Simulation summary

hcp Ar in P63/mmc
functional: HISS
electron effective mass: 0.60 m_e
expt.: Ar (solid, Fm-3m): electron mass 0.5 m_e (from Wannier series of Xe impurity, impurity exciton spectra)

HfAl2F8 in C2/m
functional: GGA-PBEsol
remark: doubtful
electron effective mass: 5.40 m_e

chalcopyrite MgSiP2 in I-42d, -3% uniaxial strain along [110]
functional: MS-B86bl
electron effective mass: 0.35 m_e

orthorhombic LaSc3Se6 in Imm2, #44
functional: SCAN
electron effective mass: 0.67 m_e

CsKNa2Mg4As4 in I4mm
functional: HSE
electron effective mass: 0.16 m_e

trigonal Hf3Br2Cl4 in P3m1, #156, (0001)-plane biaxial strain: -2.25%, cell clamped out of plane
functional: r2SCAN+D3(BJ)
electron effective mass: 0.52 m_e

NaZrPO5 in C2/c, +1.2% biaxial strain in the (001) plane
functional: r²SCAN
electron effective mass: 1.50 m_e

tetragonal Rb2TiWN4 in I-4, #82, (001)-plane biaxial strain: +2%, cell clamped out of plane
functional: r²SCAN
electron effective mass: 0.54 m_e